[WC] rutile (titania), (100)-oriented surface, thickness t = 11.6 Å (remark: doubtful: it includes the strain energy of another functional's geometry): γ_surf = 0.91 J/m2 [experimental value: TiO2 (rutile, P42/mnm): mean surface energy 2.2 J/m² (surface enthalpy)]
[DFT-PBE] triclinic In₆GaAs₇ (space group P1), neutral interstitial Ga, simulation box of 28 atoms: calculated E_LUMO − E_HOMO = 0.000 eV